r²SCAN+rVV10 gives P6/mmm ThNi2(10-10) on Pnma LaInO3(100) (remark: this method failed a lab check: work of separation) a work of separation of 2.70 J m-2. r²SCAN+rVV10 gives ZrO2 (111) (Fm-3m) with a Lu (0001) (P6_3/mmc) overlayer (remark: this method failed a lab check: work of separation) a work of separation of 2.47 J m-2. r²SCAN+rVV10 gives W(110) on WSi-ended W5Si3(110) (W5Si3 structure) a work of separation of 5.18 J m-2, an effective work of adhesion min(W_sep, 2γ_metal) of 5.18 J m-2, an equilibrium wetting angle θeq of 71 deg and an interfacial distance of 2.03 angstrom. r²SCAN+rVV10 gives SrTa2O6 (100) (Pnma) with a ScAs (100) (Fm-3m) overlayer (remark: this method failed a lab check: work of separation) a work of separation of 0.90 J m-2. r²SCAN+rVV10 gives Mg2SiO4 (010) (Pnma) with a MoO2 (001) (P4_2/mnm) overlayer (remark: this method failed a lab check: work of separation) a work of separation of 1.95 J m-2. r²SCAN+rVV10 predicts that C2/m CuAl(001) on I-42d MgSiAs2(001) (remark: this method failed a lab check: work of separation) has a work of separation of 1.93 J m-2. r²SCAN+rVV10 predicts that ZnGa2O4 (110) (Fd-3m) with a ZrOS (110) (P2_13) overlayer has a work of separation of 1.86 J m-2, a shortest nearest-neighbor distance across the interface of 1.89 angstrom and an interface dipole of 0.17 eV. r²SCAN+rVV10 predicts that I4/mmm Pa(110) on P-3m1 CaZn2As2(0001) (remark: this method failed a lab check: work of separation) has a work of separation of 1.86 J m-2. r²SCAN+rVV10 predicts that Pm-3m ScPd3(111) on P-3m1 Ge2Sb2Te5(0001) (remark: this method failed a lab check: work of separation) has a work of separation of 1.47 J m-2. r²SCAN+rVV10 predicts that I41/amd Mo2N(001) on P-421m BaSe3(100) (remark: this method failed a lab check: work of separation) has a work of separation of 2.45 J m-2. r²SCAN+rVV10 gives Pbam Bi2Al4O9(001) on C2/c Bi2Se3O10(100) a work of separation of 0.59 J m-2, a shortest nearest-neighbor distance across the interface of 1.83 angstrom and an interface dipole of -2.45 eV. r²SCAN+rVV10 predicts that Co2Si (001) (Pnma) with a ThTe (111) (Pm-3m) overlayer has a work of separation of 3.15 J m-2, a shortest nearest-neighbor distance across the interface of 2.27 angstrom and a contact potential difference Φ(film) − Φ(substrate) of -1.59 eV.